Compound & Symmetry & Case & Method & Remark & Result \\
\hline
ordered Si$_{0.5}$Ge$_{0.5}$ & #51 & - & LDA & doubtful: it includes the strain energy of another functional's geometry & total energy with respect to the P4322-ordered phase 0.190 meV per atom \\
NbCo$_{3}$Si$_{2}$ & #123 & - & TM & doubtful: it includes the strain energy of another functional's geometry & formation energy -0.6 eV/atom \\
SrHgS2O8 & R-3 & - & PBEsol & - & incompressibility 61 GPa \\
YPt$_{2}$B$_{2}$ & #70 & - & HSE06 & - & density of electronic states g(E) within roughly 0.2 eV on either side of the Fermi level 0.321 states/eV per atom \\
BaSrCa$_{2}$As$_{2}$O & #107 & - & SCAN & - & m$_{e}$* 0.26 m_0 \\
ordered In$_{0.75}$Ga$_{0.25}$S & #8 & ε$_{biax}$ = +1% in the (100) plane & PET-OMat-S+D3(BJ) (machine-learned potential) & - & E$_{strain}$ 1.504 meV per atom; avg. in-plane stress (+ = tension) 0.956 GPa \\
HfMn2Al5 & I4/mmm & - & SevenNet-0 (machine-learned potential) & - & volume per atom 15 Å³/atom \\
RuBi$_{2}$ & #58 & - & SCAN & - & volume per atom 24 Å³/atom \\
Co$_{6}$PtGe$_{4}$ & #156 & - & r2SCAN & - & density of electronic states g(E) within roughly 0.4 eV on either side of the Fermi level 0.659 states/eV per atom; spin polarization ratio near the Fermi energy -39.74 %; largest local spin magnetic moment μ$_{spin}$ 1.917 μB \\
Ti$_{2}$Rh & #139 & uniaxial [001] strain of +1.5% & MS-PBEl & - & volume per atom 15 Å³/atom \\
CdZn$_{2}$O$_{3}$ & #156 & - & PBEsol & - & density 6.115 g/cm3; mean distance to the closest neighbouring atom 2.011 Å; length of lattice vector a 3.309 Å; unit-cell parameter c 16.68 Å; average distance from the O site to its 4 nearest neighbors 2.052 Å \\
ordered Sc$_{3}$Zr$_{0.5}$Ti$_{0.5}$ & #25 & - & rSCAN & - & net magnetization 0.0 μB/atom \\